crystal; case; functional; remark; result
heterostructure of SiO2 on 4H-SiC with (11-20) substrate orientation; "Si atom (bonded to 3 O at 1.62 to 1.63 Å and 1 Si at 2.35 Å; 1.3 Å from the defect's centre; 5.1 Å into the amorphous SiO2 from the interface) at an O vacancy (charge 0; 4.4 Å into the amorphous SiO2 from the interface) in a stack"; r2SCAN ΔSCF on HSE06 geometries; "atoms' shifts narrowly missed their lab check; one small model of the interface; the frozen core made Si's shifts 12% too large in test molecules; includes this model's interface dipole"; Si 2p core-level shift (CLS) referenced to the average binding energy inside the 4H-SiC with the defect absent 1.73 eV
amorphous InZnO_x (In/Zn = 1/3); "O atom (bonded to 2 In and 2 Zn; to 1 In and 2 Zn without the defect; 3.88 Å from the defect) at an O vacancy holding one H (charge +1; as H on metal; the missing O was bonded to 1 In and 3 Zn; nearest metals In at 1.8 Å, Zn at 2.1 Å, Zn at 2.2 Å, Zn at 2.2 Å and In at 3.3 Å)"; r²SCAN; "such values missed their lab check; a learned potential made the glass"; "¹⁷O quadrupole coupling constant (C_Q) -1.79 MHz; quadrupole asymmetry parameter η 0.39"